Simulation summary

Crystal & Space group & Case & Functional & Remark & Average phonon-defect scattering rate at 0.5 THz due to force-constant changes only [ns⁻¹] & Average phonon-defect scattering rate at 1 THz due to force-constant changes only [ns⁻¹] & Average phonon-defect scattering rate at 1.5 THz due to force-constant changes only [ns⁻¹] & Average phonon-defect scattering rate at 2 THz due to force-constant changes only [ns⁻¹] \\
\hline
ZnInGaO₄ & No. 160 & lanthanum substitutional on zinc (La_{Zn}), modeled as ordered, q = +1 defects at 1E20/cm³, no phonon scattering by electrons or holes & PBEsol (partly with r2SCAN force constants) + T-matrix and Boltzmann transport & the same calculation in r2SCAN missed its lab check on dopants that give free carriers; the defect's scattering is probably a little low; the real, disordered material conducts heat much less well & 0.31 & 6.9 & 72 & 140 \\